Calculated properties

Crystal & Space group & System & Method & Remark & Result \\
\hline
Ru$_{6}$CoAg & P4/mmm & - & optB88-vdW & - & mean density of states in a window of roughly ±0.4 eV centred on E$_{F}$ 1.341 states/eV per atom \\
lautite (CuAsS) & - & Pb substitutional on As (PbAs), 1-in-16 replacement & GGA-PBEsol & - & mean density of states in a window of roughly ±0.4 eV centred on E$_{F}$ 0.158 states/eV per atom \\
NiCu$_{3}$ & I4/mmm & Pd substitutional on Ni (PdNi), 1-in-8 replacement & r²SCAN & - & mean density of states in a window of roughly ±0.4 eV centred on E$_{F}$ 0.530 states/eV per atom \\
Ta$_{4}$NiAl & P4/mcc & neutral Ta vacancy (VTa), 24-atom supercell & rev-vdW-DF2 & doubtful: the average over energy may be far from the value at the Fermi level itself, and can even change the other way & mean density of states in a window of roughly ±0.4 eV centred on E$_{F}$ 0.824 states/eV per atom \\
MgCu$_{2}$In & P6$_{3}$/mmc & - & HSE & - & mean density of states in a window of roughly ±0.4 eV centred on E$_{F}$ 0.251 states/eV per atom \\
LTO La$_{2}$CuO$_{4}$ & - & Bi substitutional on Cu (BiCu), 1-in-4 replacement & GGA-PBEsol & - & mean density of states in a window of roughly ±0.4 eV centred on E$_{F}$ 0.146 states/eV per atom \\
Au$_{6}$Ag & P4/mmm & Zn substitutional on Ag (ZnAg), 1-in-4 replacement & WC & - & mean density of states in a window of roughly ±0.4 eV centred on E$_{F}$ 0.263 states/eV per atom \\
AlB2-type TaB2 & P6/mmm & V substituting for Ta, 1 in 8 & r²SCAN & - & mean density of states in a window of roughly ±0.4 eV centred on E$_{F}$ 0.311 states/eV per atom \\
VSi$_{2}$ & I4/mmm & - & DFT-LDA & - & mean density of states in a window of roughly ±0.4 eV centred on E$_{F}$ 0.436 states/eV per atom \\
LuPd$_{2}$Si$_{2}$ & I4/mmm & Pt substitutional on Pd (PtPd), 1-in-10 replacement & optB88-vdW & - & mean density of states in a window of roughly ±0.4 eV centred on E$_{F}$ 0.475 states/eV per atom \\
BaMg11Zn & P-1 & neutral Zn-on-Mg antisite (next to 8 Mg and 2 Zn), 26-atom cell & vdW-DF-cx & - & mean density of states in a window of roughly ±0.4 eV centred on E$_{F}$ 0.461 states/eV per atom \\
Mn3FePt2Ni6 & Pmm2 & Ag substituting for Mn (next to 1 Fe, 8 Ni and 3 Pt), 1 in 6 & mBEEF & - & mean density of states in a window of roughly ±0.4 eV centred on E$_{F}$ 0.625 states/eV per atom; degree of spin polarisation around E$_{F}$ -31.29 %; M$_{tot}$ per cell 34.21 μ_B; maximum site-projected spin moment 3.795 μ_B \\
MgLaSn & P6$_{3}$/mmc & Al substitutional on Sn (AlSn), 1-in-12 replacement & GGA-PBEsol & - & mean density of states in a window of roughly ±0.4 eV centred on E$_{F}$ 0.459 states/eV per atom \\
TaSn$_{2}$S$_{4}$Se$_{2}$ & P1 & neutral Sn vacancy (VSn) (next to 3 S and 3 Se), 36-atom supercell & HSE06+D3(BJ) & - & mean density of states in a window of roughly ±0.4 eV centred on E$_{F}$ 0.031 states/eV per atom \\
CaAu$_{2}$Al & Pnma & In substitutional on Al (InAl), 1-in-8 replacement & DFT-LDA & - & mean density of states in a window of roughly ±0.4 eV centred on E$_{F}$ 0.351 states/eV per atom \\
LaPtCu4 & F-43m & Ga substituting for Pt, 1 in 4 & MS1 & - & mean density of states in a window of roughly ±0.4 eV centred on E$_{F}$ 0.443 states/eV per atom \\